Computed values

- cubic Zn6GeO8 (Fm-3m, No. 225): r2SCAN meta-GGA orientationally averaged electronic relative permittivity εr,∞ 4.231, direction-averaged n(0) 2.057, refractive index difference ne − no 0.000
- tetragonal BaPtZn2Si (I4mm, No. 107): BLYP ΔEf -0.56 eV per atom